Simulation summary

Crystal & Case & Functional & Remark & d(Mo_ads–Si_surf), shortest [Å] & d(Br_ads–Si_surf), shortest [Å] & Longest Mo-Br bond length in the adsorbate [Å] \\
\hline
MoBr$_3$ adsorbed on the Si-terminated Mo$_3$Si(110) surface precovered with 17.7 Si atoms/nm² & slab cell with a surface area of 1.35 nm² & rev-vdW-DF2 & the surface itself rearranges; an adsorbed state may be short-lived; the search may have missed a lower arrangement of the layer & 2.45 & 2.38 & 2.92 \\